DFT results

## Pb4Ge2TeSe5 (space group C2/m)
WC results
remark: doubtful: it includes the strain energy of another functional's geometry
formation energy from the elements: -0.38 eV per atom

## VCo2Si3 (space group R3m)
DFT (LDA) results
density of states N(E) averaged over approximately EF ± 0.4 eV: 0.492 states/eV per atom

## tetragonal Ti₅MoZn₄ intermetallic (space group #123)
SevenNet-l3i5 (machine-learned potential) results
remark: without LO-TO splitting
highest optical phonon frequency at Γ: 226 1/cm

## orthorhombic calcium magnesium oxide (Ca₂MgO₃) (space group #71)
MACE-MPA-0 (machine-learned potential) results
atomic volume: 12.7 Å³/atom